Simulation summary

Calculations on amorphous Hf31Y29La26Si14 oxynitride with 19% N with r2SCAN meta-GGA (remark: a learned potential made the glass) yield a static dielectric constant of 19.8.
With r2SCAN with HSE06's shift, we obtain for amorphous Ge₀.₂₄As₀.₄₆S₀.₃ (remark: a learned potential made the glass; this method failed a lab check: Tauc gap, between like materials) a theoretical Tauc gap of 1.22 eV.
Calculations on amorphous Ge25Sb18S57 with r2SCAN+rVV10 (remark: a learned potential made the glass) yield a density of 3.631 g/cm³, a Young's modulus of 23.2 GPa, a mean coordination of 2.69, a mean bond length of 2.374 Å and a formation energy of -0.212 eV/atom.
Calculations on amorphous As₀.₂₆Se₀.₄₃S₀.₃₁ with r2SCAN+rVV10 (remark: a learned potential made the glass) yield a density of 3.706 g/cm³, a Young's modulus of 13.5 GPa, a mean coordination of 2.26, a mean bond length of 2.327 Å and a formation energy of 0.00850 eV/atom.
With r2SCAN with HSE06's shift, we obtain for amorphous Zn41Si30In29 oxide (remark: a learned potential made the glass) a refractive index at 633 nm of 1.842.
With r2SCAN+rVV10, we obtain for amorphous Ge₀.₃₃Te₀.₄₇Se₀.₂ (remark: a learned potential made the glass) a density of 5.047 g/cm³, a Young's modulus of 20.2 GPa, a mean coordination of 2.68, a mean bond length of 2.577 Å and a formation energy of -0.0206 eV/atom.
Calculations on amorphous Fe₀.₆Co₀.₂₁B₀.₁₉ with r2SCAN meta-GGA (remark: a learned potential made the glass) yield a density of 7.603 g/cm³, a mean coordination of 12.3, a mean bond length of 2.466 Å and a formation energy of 0.0112 eV/atom.
With r2SCAN with HSE06's shift, we obtain for amorphous Ge₀.₁₇Si₀.₁₈Te₀.₆₅ (remark: a learned potential made the glass; this method failed a lab check: Tauc gap, between like materials) a theoretical Tauc gap of 0.696 eV.
Calculations on amorphous Hf51Sc25La24 oxynitride with 8% N with r2SCAN with HSE06's shift (remark: a learned potential made the glass) yield a theoretical Tauc gap of 4.29 eV and a refractive index at 633 nm of 2.135.
Calculations on amorphous Mg₀.₅Al₀.₃Si₀.₁Ta₀.₁O₁.₄ with a learned potential yield a density of 3.690 g/cm³, a number density of 83.96 atoms/nm³ and a mean coordination of the cations of 4.749.
With r2SCAN with HSE06's shift, we obtain for amorphous Hf₀.₅₅Lu₀.₃₄Al₀.₁₁O₁.₇₇₅ (remark: a learned potential made the glass) a theoretical Tauc gap of 5.54 eV and a refractive index at 633 nm of 1.994.
Calculations on amorphous Zn₀.₆₈Ga₀.₂₃W₀.₀₉O₁.₂₉₅ with r2SCAN+rVV10 (remark: a learned potential made the glass) yield a density of 5.785 g/cm³, a Young's modulus of 90.3 GPa, a mean coordination of the cations of 4.40, a mean bond length of 1.950 Å and a formation energy of -1.78 eV/atom.
Calculations on amorphous Sn₀.₆₁Ga₀.₃In₀.₀₉O₁.₈ with r2SCAN with HSE06's shift (remark: a learned potential made the glass) yield a refractive index at 633 nm of 2.042.
With r2SCAN+rVV10, we obtain for amorphous Al86Mg14 oxide (remark: a learned potential made the glass) a density of 3.137 g/cm³, a Young's modulus of 151 GPa, a mean coordination of the cations of 4.55, a mean bond length of 1.835 Å and a formation energy of -3.19 eV/atom.
Calculations on amorphous Al38Hf33Si29 oxynitride with 45% N with r2SCAN meta-GGA (remark: a learned potential made the glass) yield a static dielectric constant of 12.2.
Calculations on amorphous Si₀.₉₄Zn₀.₀₆O₁.₉₄ with r2SCAN+rVV10 (remark: a learned potential made the glass) yield a density of 2.326 g/cm³, a Young's modulus of 62.9 GPa, a mean coordination of the cations of 3.94, a mean bond length of 1.630 Å and a formation energy of -2.90 eV/atom.
With r2SCAN with HSE06's shift, we obtain for amorphous Al₀.₅₅Y₀.₂₆Sr₀.₁₉O₁.₄₀₅ (remark: a learned potential made the glass) a theoretical Tauc gap of 5.52 eV and a refractive index at 633 nm of 1.762.
Calculations on amorphous Hf₀.₆Al₀.₁₆Zr₀.₁₆Si₀.₀₈O₁.₉₂ with r2SCAN with HSE06's shift (remark: a learned potential made the glass) yield a theoretical Tauc gap of 5.39 eV and a refractive index at 633 nm of 2.024.
With r2SCAN+rVV10, we obtain for amorphous Hf oxynitride with 39% N (remark: a learned potential made the glass) a density of 10.04 g/cm³, a Young's modulus of 172 GPa, a mean coordination of the cations of 6.07, a mean bond length of 2.134 Å and a formation energy of -2.91 eV/atom.
Calculations on amorphous Zr64Hf36 oxynitride with 34% N with r2SCAN meta-GGA (remark: a learned potential made the glass) yield a static dielectric constant of 26.3.
With r2SCAN with HSE06's shift, we obtain for amorphous Zr₀.₆₂La₀.₂Ta₀.₀₉Y₀.₀₉O₁.₉ (remark: a learned potential made the glass) a theoretical Tauc gap of 5.14 eV and a refractive index at 633 nm of 2.123.
With r2SCAN with HSE06's shift, we obtain for amorphous Ge₀.₂₇Sb₀.₃₄Se₀.₃₉ (remark: a learned potential made the glass; this method failed a lab check: Tauc gap, between like materials) a theoretical Tauc gap of 0.517 eV.
With r2SCAN+rVV10, we obtain for amorphous Si₀.₇N₀.₂₄O₀.₀₆ (density 2.441 g/cm³) (remark: a learned potential made the glass) a Young's modulus of 133 GPa, a mean coordination of 3.60, a mean bond length of 2.083 Å, a formation energy of -0.482 eV/atom and a pressure of -2.9 GPa.
Calculations on amorphous Y₀.₇₃Hf₀.₁₄Ta₀.₁₃O₁.₇ with r2SCAN meta-GGA (remark: a learned potential made the glass) yield a static dielectric constant of 18.9.